{"formula": "ZrTi2N2O", "sg": "I4mm, tetragonal", "xc": "MACE-MPA-0 (machine-learned potential)", "remark": "without LO-TO splitting", "highest zone-center phonon [cm⁻¹]": 545}